DFT results

tetragonal CaZnSbF [P4/nmm] | GGA-PBEsol (remark: doubtful) | Hill Young's modulus E$_H$: 40.73 GPa | VRH Poisson's ratio: 0.380 | polycrystalline shear wave velocity: 1.671 km/s | Debye temperature Θ$_D$ from the average sound velocity: 209.2 K